Calculated properties

We ran LAK on r²SCAN geometries on an In atom (bonded to 5 O; 3.52 Å from the defect) at an O vacancy with one H 4.4 Å away (charge -1; as H on metal; the missing O was bonded to 3 In; the metals nearest to the vacant site are In at 1.5 Å, In at 2.2 Å, Ga at 2.5 Å, In at 2.7 Å and In at 3.5 Å) in In-Ga-Zn oxide (amorphous, 3:1:2 metal atomic ratio) (remark: such values missed their lab check, which had only other elements; a learned potential made the glass; it may ionize in a larger cell; metals trap two of the electrons, and in HSE06 such forms are almost never as stable as charge +1; includes a lasting rearrangement of the glass) and found that its quadrupole coupling C_Q of ¹¹⁵In is -169 MHz.
When BAs [F-43m] (in tension along [211], other stresses relaxed) is calculated with HSE06 on r²SCAN geometries (remark: on a coarse k-mesh that may miss the band edges), the band gap (at r2SCAN's highest stress) is 0.88 eV.
When a C atom (in C12H29N3Ta; bonded to 3 H and C; one of 7 alike) of the adsorbed product of the step Ta(NtBu)(NEt2)3 → Ta(NtBu)(NEt2)2* + NEt2* on bare TiN(100) (coverage 0.86 per nm²) is calculated with PBEsol ΔSCF on r²SCAN+rVV10 geometries (remark: its lab check passed, but had no case like this; the product may have lower forms; the hole is probably overscreened in this small cell), the core-level C 1s binding energy (from the Fermi level, calibrated to one measured line) is 285.64 eV.
We ran RPBE ΔSCF on r²SCAN+rVV10 geometries on an F atom (bonded to Ga) of intact adsorbed GaF3 on pristine copper (111) substrate (surface coverage 1.14 nm⁻²) (remark: its lab check passed, but had no case like this) and found that its core-level F 1s binding energy (from the Fermi level, calibrated to one measured line) is 683.21 eV.
When the etch step (*Si)(*SiH)2SiF + HF(g) + H2O(g) → (*Si)(*SiH)SiF2 + *SiH2 + H2O(g) (HF breaking the Si-Si chain bond, with H2O as the proton's relay) on H/Si(110) at a coverage of one H on every top-layer Si atom (simulation box with 1.25 nm² in-plane area) is calculated with transition-state theory on HSE06-D3(BJ)//r²SCAN+rVV10 with a CCSD(T) cluster correction (remark: r2SCAN+rVV10 missed its lab check on barriers; a lower path may exist), the log10 of the rate constant of crossing the barrier in s⁻¹ (from the adsorbed state, 25 °C) is -25.3, the log10 of the rate constant of crossing the barrier in s⁻¹ (from the adsorbed state, 250 °C) is -9.7 and the log10 of the rate constant of crossing the barrier in s⁻¹ (from the adsorbed state, 600 °C) is -1.4.
We ran r²SCAN ΔSCF on r²SCAN+rVV10 geometries on a C atom (bonded to 3 H and N; one of 2 alike) of intact adsorbed HNMe2 on clean GaN(10-10) (surface coverage 1.01 nm⁻²) (remark: its lab check passed, but had no case like this) and found that its core-level C 1s binding energy (from the vacuum level of the adsorbate-free surface, calibrated to one measured line) is 291.49 eV.
When the aqueous-phase hydrolysis of the In-N linkage by H3O⁺ in the In(OH)F(H2O)-NHIn(OH)2(H2O) cluster representing InN (hydrolysis reaction, 3 additional explicit waters, etchant concentration 1 mol/L) is calculated with PBE0-D3(BJ)/SMD//B3LYP-D4 (remark: this method missed its lab check; the change with temperature is unreliable; the metal has fewer neighbors than in many solids, so may react far more easily than its film; the metal may hold too few waters; ωB97M-V's barriers on metals are below measured ones; forms with a further bridge, which can be much lower, were left out), the log10 of the Eyring rate per bond in s⁻¹ (80 °C, 1 mol/L of etchant) is 2.0 and the log10 of the Eyring rate per bond in s⁻¹ (160 °C, 1 mol/L of etchant) is 3.8.
We ran RPBE on RhAl (CsCl prototype), Σ5 (310)[001] symmetric tilt GB, Zn on Al site (A = 0.84 nm² per solute) (remark: not checked against measurements) and found that its segregation energy from a substitutional site in bulk RhAl (negative if bound) (most stable site) is -0.11 eV.
When the gas-phase protolysis WH2Cp2 + (CH3)2NNH2 → WH(CH3N(CH3)NH)Cp2 + H2 is calculated with PW6B95-D3(BJ)//ωB97X-D3(BJ) (remark: the same calculation in ωB97M-V missed its lab check on transition metals' reaction enthalpies), the reaction enthalpy at 298 K is 38.0 kJ/mol.
We ran r2SCAN on diffusion of the interstitial O along the coincidence interface of tetragonal WSi2(110) with Ti-terminated TiN(111) (4:9 supercell match, relative rotation 0.2°, with the strain (1.2% and 0.4%) applied to TiN) (remark: this method missed its lab check; an idealized interface) and found that its segregation energy from the same defect in bulk WSi2 (negative if bound) is -4.03 eV.
We ran harmonic transition-state theory on r²SCAN+rVV10//rev-vdW-DF2 on the reaction NiCp2* → Ni(cyclo[CCHCHCHCH])(Cp)* + H* on Ni/Si-terminated NiSi(111) precovered with 5.2 Cl per nm² (slab area 1.54 × 10⁻¹⁴ cm² per cell) (remark: the same calculation in rev-vdW-DF2 missed its lab check on clean surfaces' barriers; the layer rearranges into a higher form than its reference, and a lower one may exist; the search may have missed a lower arrangement of the layer; may be too fast, as any rise to the separated fragments isn't counted) and found that its log10 of the forward rate constant in s⁻¹ (200 °C) is 2.9, its log10 of the forward rate constant in s⁻¹ (300 °C) is 4.8 and its log10 of the forward rate constant in s⁻¹ (400 °C) is 6.1.
When a 4-atom Au cluster on bare NiAl(110) (unreacted with the surface) is calculated with RPBE (remark: the same calculation in r2SCAN+rVV10 missed its lab check; a larger cell may hold a lower, longer shape), the energy of the heaped or upright form less the flat-lying form is 0.21 eV.
When the etch step (*O)SiF3 + CH2F2(g) → *OCH2F + SiF4(g) (CH2F2 breaking the last Si-O back bond; once the site has reacted with 1 HF) on α-quartz SiO2(0001) with 9.7 geminal silanols per nm² (1.44 nm² cell) is calculated with r²SCAN+rVV10, the zero-point correction to the reaction energy (from the separated reactants to the separated products) is 0.02 eV.
When the reaction Al-O + HF → Al-F + H-O of one molecule with one Al-O bond in amorphous phase of MgAl2O4 (3 typical bonds, averaged) is calculated with PBE0-D3(BJ) on r²SCAN+rVV10 geometries (remark: the same calculation in r2SCAN+rVV10 missed its lab check on reaction energies; a learned potential made the glass; the search is unsure in glasses with a metal; many such bonds gave no path; at some sites the attacked bond doesn't fully break; at some sites it includes a lasting rearrangement of the glass), the reaction energy (from the free gas and the empty glass, negative if favourable) is -0.34 eV.
We ran DD-PBE0 on HSE06 geometries on Ca at the Y position next to Zr at the Y position (Ca(Y)–Zr(Y)) in bixbyite yttrium oxide (charge +1, spin 1/2, on the Y site with 6 O at a mean 2.28 Å and the Y site with 6 O at a mean 2.28 Å, about C1 symmetry, nucleus: O with 4 Y at 2.26 to 2.35 Å, 2.83 Å from the atom with the most spin) and found that its isotropic ¹⁷O hyperfine coupling a is -8.35 MHz, its axial ¹⁷O hyperfine coupling b (A∥ = a + 2b) is -11.0 MHz, its quadrupole coupling eQVzz/h of ¹⁷O is -1.61 MHz and its net spin on the atom (in its Voronoi cell) is 0.063 electrons.
When Ge at the Zr position next to the O self-interstitial (Ge(Zr)–O(i)) in baddeleyite (zirconia) (charge +1, spin 1/2, about C1 symmetry, nucleus: Zr with 8 O at 2.07 to 2.83 Å, 2.21 Å from the atom with the most spin) is calculated with PBEsol on HSE06 geometries (remark: the isotropic part lacks core polarization), the axial ⁹¹Zr hyperfine coupling b (A∥ = a + 2b) is -1.30 MHz.
We ran HSE06 on r²SCAN geometries on an O atom (bonded to 1 In and 2 Ga; 3.71 Å from the defect) at an O vacancy (charge +2; the missing O was bonded to 1 In and 2 Ga; nearest metals Ga at 2.1 Å, Ga at 2.3 Å, In at 3.2 Å, In at 3.4 Å and Ga at 3.5 Å) in In-Ga-Zn oxide (amorphous, 1:2:1 metal atomic ratio) (remark: such values missed their lab check; a learned potential made the glass; the structure isn't a minimum in HSE06; includes a lasting rearrangement of the glass) and found that its quadrupole coupling C_Q of ¹⁷O is 5.54 MHz.
When a free-standing (100) film of 6 cation layers cut from polar orthorhombic (Pca21) ZrO2 (polar axis c, 1×2 cell, bare, doped with 1 Ta for Zr and 1 N for O per 51 Å² cell, dopants in the second cation layer) is calculated with r²SCAN+rVV10 (remark: not checked against measurements; the doped film is only metastable), the solution energy (taking up monoclinic TaON and giving off monoclinic ZrO2) is 0.388 eV per Ta and the change on doping in the vacuum-level step (face near the dopants minus far face) is -0.07 eV.
We ran r2SCAN on La on Al's site next to interstitial O in alpha-Al2O3 [R-3c] (charge 0, atom: O with 1 O at 1.44 Å, 1 Al at 1.73 Å and 1 La at 2.37 Å, part of the defect) and found that its Bader charge of O (ground state) is -0.79 e and its change in the Bader charge of O (from the perfect crystal) is 0.88 e.
We ran HSE06 on r²SCAN geometries on 3C-SiC (space group F-43m) doped with 3.0×10²¹ cm⁻³ Cd occupying 6.25% of the Si sites (neutral dopants in a periodic supercell, undoped r2SCAN lattice parameters, without SOC) (remark: not checked against measurements; a negative gap means that bands overlap; its carriers are neither clearly free nor bound) and found that its calculated gap between the doped cell's filled and empty bands (at the sampled k-points) is -0.376 eV.
We ran r²SCAN+rVV10 on rev-vdW-DF2 geometries on an ordered monolayer of the alkyne C8H6 (R-C≡CH → RCC* + ½ H2, R = phenyl) on pristine (111) facet of Ni (coverage 3.21 molecules nm⁻², 1 per surface cell) (remark: not checked against measurements) and found that its reaction energy per molecule (from the uncoated surface and the gas, negative if favourable) is -2.31 eV and its work function of the uncoated surface is 5.01 eV.
We ran r²SCAN+rVV10 on the reaction NH2* → NH* + H* (ligand's decomposition on a metal; following NH3 → NH2* + H) on uncovered Al(111) surface (slab model with a 1.10 nm² lateral cell) (remark: not checked against measurements) and found that its activation barrier is 1.23 eV and its reverse barrier is 1.55 eV.
We ran r²SCAN+rVV10 on trimethylgallium adsorbed on clean GaP(110) (0.80 intact molecules per nm²) (remark: this method missed its lab check; at best metastable, as a reacted form is lower in r2SCAN+rVV10) and found that its adsorption energy (negative if bound) is -1.12 eV.
We ran ωB97M-V/SMD//B3LYP-D4 on the aqueous cleavage of the Si-O bond of Si(OH)F2-OH by two HF (with 3 extra water molecules treated explicitly, 1 mol L⁻¹ preassembled etchant, via an associative pathway) (remark: this method missed its lab check; the change with temperature is unreliable) and found that its Gibbs energy barrier at 80 °C (largest rise from the reactants or any minimum reached first) is 50.4 kJ/mol and its log10 of the Eyring rate per bond in s⁻¹ (80 °C, 1 mol/L of preassociated etchant) is 5.4.
When the gas-phase abstraction Sc(Me-amd)3 + OH → Sc(CH3NC(CH2)NCH3)(Me-amd)2 + H2O (Me-amd: N,N'-dimethylacetamidinate) is calculated with ωB97M-V//ωB97X-D3(BJ) (remark: this method missed its lab check on transition metals' reaction enthalpies), the reaction enthalpy at 298 K is -84.3 kJ/mol, the Gibbs energy of reaction at 100 °C and 1 bar is -93.5 kJ/mol, the Gibbs energy of reaction at 200 °C and 1 bar is -96.3 kJ/mol, the Gibbs energy of reaction at 300 °C and 1 bar is -99.3 kJ/mol and the Gibbs energy of reaction at 400 °C and 1 bar is -102.3 kJ/mol.
When a Zn atom (bonded to 4 O; 3.80 Å from the defect) at an O vacancy (charge 0; the missing O was bonded to 1 In, 1 Ga and 1 Zn; nearest metals Zn at 1.5 Å, Ga at 1.7 Å, In at 2.5 Å, In at 3.1 Å and Ga at 3.4 Å) in In-Ga-Zn oxide (amorphous, 3:2:1 metal atomic ratio) is calculated with r2SCAN (remark: such values missed their lab check; a learned potential made the glass), the quadrupole coupling C_Q of ⁶⁷Zn is 19.0 MHz and the field-gradient asymmetry η is 0.28.
We ran rev-vdW-DF2 on the reaction Sc(MeCp)3* → Sc(MeCp)2* + (MeCp)* on Al/Sc-terminated Al3Sc(111) precovered with 6.9 H per nm² (slab area 2.03 × 10⁻¹⁴ cm² per cell) (remark: this method missed its lab check on clean surfaces' barriers; the barrier may be too high, as the path starts above the reactants' lowest state; the surface itself rearranges; the search may have missed a lower arrangement of the layer; any barrier to entering the layer is left out; no saddle was found on the path) and found that its energy of the proposed path's top relative to the gas-phase reactant is -0.69 eV.
We ran B3LYP-D4/C-PCM on the aqueous cleavage of the Al-O bond of AlCl2(H2O)-OAl(OH)2(H2O) (a cluster model of Al2O3) by H2O2 (keeping its O-O bond) (3 further explicit waters, etchant at 1 mol/L, a path on which the metal first binds the new group) (remark: this method missed its lab check; the metal has fewer neighbors than in many solids, so may react far more easily than its film; the metal may hold too few waters; ωB97M-V's barriers on metals are below measured ones; forms with a further bridge, which can be much lower, were left out) and found that its Gibbs energy rise at 25 °C (between the two points that set ωB97M-V's barrier) is 57.9 kJ/mol.
When vacant Ga site near the interface of pseudomorphic Al0.5Ga0.5N on GaN(0001) (6.2 Å into the GaN from interface 1 (Ga-face (0001) GaN against Al0.5Ga0.5N), site bonded to 4 N) is calculated with HSE06 (remark: one site in one model; the defect moves or rebonds away from this site; this method missed its lab check), the isotropic N-14 hyperfine coupling of the atom with the most spin (charge state +2) is 66.4 MHz.
We ran r2SCAN on cubic RuSi (ruthenium monosilicide) [Pm-3m, No. 221] ((110)[001] shear with a fixed superimposed hydrostatic pressure of 8 GPa, other stresses relaxed to their hydrostatic values, stress and strain in excess of the hydrostatic preload) (remark: past the first instability in r2SCAN) and found that its strain enthalpy (at 14% shear strain) is 77.7 meV/atom, its strain enthalpy (at 17.5% shear strain) is 119.9 meV/atom, its strain enthalpy (at 21% shear strain) is 167.1 meV/atom, its strain enthalpy (at 24.5% shear strain) is 216.6 meV/atom, its strain enthalpy (at 28% shear strain) is 266.8 meV/atom and its strain enthalpy (at 31.5% shear strain) is 316.9 meV/atom.
When an In atom (bonded to 5 O and 1 H; to 5 O without the defect; 2.18 Å from the defect) at an O vacancy with one H 2.8 Å away (charge -1; as H on metal; the missing O was bonded to 3 In; the metals nearest to the vacant site are In at 1.5 Å, In at 1.9 Å, In at 2.3 Å, In at 2.8 Å and In at 3.4 Å) in a-In-Zn-O (cation ratio In:Zn = 5:1) is calculated with r2SCAN (remark: not checked against measurements; a learned potential made the glass; metals trap two of the electrons, and in HSE06 such forms are almost never as stable as charge +1; without the cell's charged background, about 0.2 eV higher per unit of positive charge; with the core hole its sign may differ), the initial-state In 1s binding-energy shift (relative to its element's mean in the defect-free film) is -0.05 eV and the initial-state In 1s binding-energy shift (relative to the same atom without the defect) is -0.10 eV.
We ran rev-vdW-DF2 with HSE06 band edges on Ru at the In position (Ru(In)) in cubic InAl3As4 [P-43m, No. 215] (ordered alloy, elemental reference states for all atomic chemical potentials) (remark: not checked against measurements) and found that its formation energy with Fermi level in mid gap is 2.32 eV and its most stable charge with Fermi level in mid gap is 0.00 e.